First-principles data

Formula  Symmetry  Theory  Elastic tensor component C44 [GPa]  Poisson's ratio from the Hill-averaged bulk and shear moduli  Longitudinal sound speed in the polycrystalline material [km s⁻¹]  S-wave velocity of the polycrystalline material [km s⁻¹]  Debye temperature (elastic) [K]
TlGa3AlN5  R3m  PET-MAD-S 1.6+D3(BJ) (machine-learned potential)  70.63  0.283  6.495  3.574  516.0